| crystal | symmetry | theory | elastic shear modulus [GPa] | modulus of elasticity [GPa] | Poisson's ratio | density ρ [g/cm^3] | K [GPa] | universal anisotropy index (5G_V/GR + KV/KR − 6) |
|---|---|---|---|---|---|---|---|---|
| Y3Pt2AgIn3 | P-62m, hexagonal | r²SCAN | 45.6 | 118 | 0.30 | 9.30 | 97.9 | 0.70 |
| hexagonal MnPtGa | P63/mmc | r²SCAN | 47.6 | 129 | 0.36 | 11.7 | 146 | 0.77 |
| Rb8ZrMo6O24 | C2/m | r²SCAN | 11.2 | 29.6 | 0.33 | 4.03 | 28.0 | 1.4 |
| VPt6Zn | P4/mmm | r²SCAN | 97.9 | 259 | 0.32 | 18.1 | 246 | 0.20 |
| ScHfRu2 | P4/mmm, tetragonal | r²SCAN | 87.8 | 226 | 0.29 | 10.7 | 180 | 0.38 |
| MgGaSnS4 | Imma, orthorhombic | r²SCAN | 31.8 | 83.4 | 0.31 | 3.82 | 73.4 | 0.37 |
| Sc11Os4 | Fm-3m, cubic | r²SCAN | 30.8 | 84.4 | 0.37 | 7.04 | 107 | 0.10 |
| La4PNS2 | P2/m, monoclinic | r²SCAN | 49.0 | 124 | 0.27 | 5.65 | 88.4 | 0.71 |
| ScAu2Zn2Ga | P-3m1, trigonal | r²SCAN | 13.6 | 39.1 | 0.44 | 10.5 | 103 | 28 |
| CrPdP | P-62m, hexagonal | r²SCAN | 55.8 | 149 | 0.34 | 7.39 | 151 | 0.25 |
| Sc4Rh2AgIn | R-3m, rhombohedral | r²SCAN | 31.3 | 85.9 | 0.37 | 6.74 | 112 | 0.20 |
| Sc4Rh | I4/m, tetragonal | r²SCAN | 25.8 | 69.0 | 0.33 | 4.35 | 68.6 | 4.3 |
| Sc5S2 | C2/c, monoclinic | r²SCAN | 28.2 | 75.3 | 0.34 | 3.38 | 75.2 | 6.3 |
| Zr3ZnAl3 | C2/m, monoclinic | r²SCAN | 62.1 | 157 | 0.27 | 5.30 | 112 | 2.3 |
| ErNi2B2 | C2/c | r²SCAN | 74.4 | 196 | 0.32 | 8.65 | 175 | 0.92 |
| Sc2RhZn | Pmma, orthorhombic | r²SCAN | 49.0 | 128 | 0.30 | 6.14 | 108 | 0.46 |